First-principles data

AuZn2Ga [P4/mmm, no. 123] by DFT-PBEsol (remark: doubtful) => Fermi-surface average of v_F 9.724 10⁵ m/s
Mg2PtCu [Cmmm, no. 65], lattice fixed to that of Mg2PtPd by DFT-r2SCAN (remark: doubtful) => Fermi-surface average of v_F 8.698 10⁵ m/s
ZnRh2Pt [I4/mmm, no. 139] by DFT (LDA) => Fermi-surface average of v_F 1.931 10⁵ m/s
Zn2Al [P-3m1, no. 164] by DFT-r2SCAN (remark: doubtful) => Fermi-surface average of v_F 12.69 10⁵ m/s, direction-averaged ρλ 8.481 10⁻¹⁶ Ω m², ρλ along the c-axis 10.85 10⁻¹⁶ Ω m²